Simulation summary

Q: What does r2SCAN meta-GGA give for monoclinic SnPtO4 (space group P2/m)?
A: The bulk modulus is 209 GPa.

Task: estimate the r2SCAN meta-GGA result for monoclinic ordered K0.5Na0.5TlI2 (space group P2/m).
Answer: average volume per atom 41.7 A^3/atom

Task: estimate the GGA-PBEsol result for monoclinic Cs2LiInI4 (space group P2/m).
Answer: calculated direct gap Eg,dir 2.608 eV

Task: estimate the GGA-PBEsol result for cubic K2Pb2O3 (space group I213).
Answer: calculated energy gap 1.55 eV

Q: What does GGA-PBEsol give for triclinic LaYO4 (space group P1) (under biaxial strain of +4.5% in the (010) plane, other dimensions fixed) (remark: without LO-TO splitting)?
A: The highest-frequency Γ mode without LO–TO splitting is 837 cm⁻¹.

Task: estimate the DFT-LDA result for monoclinic Se (space group P21).
Answer: lowest optical phonon frequency at Γ (imaginary shown as negative) 54.97 cm⁻¹

Q: What does rVV10 give for In4AsBi3 (space group R3m) (remark: doubtful: it includes the strain energy of another functional's geometry)?
A: The formation energy from the elements is 0.03 eV atom⁻¹.

Task: estimate the rigid-ion Morse (force field) result for trigonal Ba3Ti2SnO9 (space group P-3m1).
Answer: elastic constant C44 77.78 GPa, Hill-averaged Poisson ratio 0.267, polycrystalline P-wave velocity 6.553 km s⁻¹, S-wave velocity of the polycrystalline material 3.698 km s⁻¹ and Debye characteristic temperature from elastic data 518.0 K